compound & system & theory & remark & log10 of the uptake rate on Ru(0001) over that on HfO2 (150 °C) & log10 of the uptake rate on Ru(0001) over that on HfO2 (250 °C) & log10 of the uptake rate on Ru(0001) over that on HfO2 (350 °C) \\
\hline
bare Ru(0001) vs. a-HfO$_{2}$ (6.7 OH/nm²) & initial uptake of tetrakis(dimethylamido)hafnium after the inhibitor 1,3-dimethylimidazol-2-ylidene (100 Pa; a full layer wherever it stays), precursor at 10 Pa & transition-state theory on rev-vdW-DF2//r2SCAN+rVV10 (no better than guessing on published processes) & this method missed its lab check on sticking probabilities; first steps on ideal surfaces, not a film's selectivity; one patch of a glass that a learned potential made; this approach missed its lab check on selectivity; uptake on Ru(0001) is rough & -38.6 & -33.3 & -29.4 \\